Calculated properties

Compound, Space group, Case, Method, Remark, Result
polar o-Hf0.5Zr0.5O2 co-doped on the cation sublattice with Si (6.25%) and Ce (6.25%), -, "fully relaxed, single Hf14Zr14Si2Ce2O64 SQS", r²SCAN+rVV10, -, crystal density 7.847 g/cm³; effective frequency of the polar phonons 279 cm⁻¹
W, "Im-3m, no. 229", "F randomly substituted for W, 12.0 defects per 100 lattice sites", DFT-PBEsol, the lattice partly rebuilt itself on relaxing, crystal density 17.8 g/cm³; volumetric strain with respect to the ideal crystal with an equal number of sites (error bar of at least 0.5 percentage points) -1.4 %